| Compound | System | Theory | Remark | Energy relative to AbC AccA stacking [meV per unit cell] | vdW gap d_vdW (atomic plane to atomic plane) [Å] | Potential step (top vacuum minus bottom vacuum) [mV] |
|---|---|---|---|---|---|---|
| bilayer of GaSe-type GaInSe2 (Se-In-Ga-Se from the bottom) on ZrSe2 midway between AbC AccA and AbC BaaB stacking | stacking notation starts at the bottom, capitals mark anions, common in-plane lattice imposed on the layers | r2SCAN+rVV10 | not checked against measurements | 20.61 | 3.273 | 313.6 |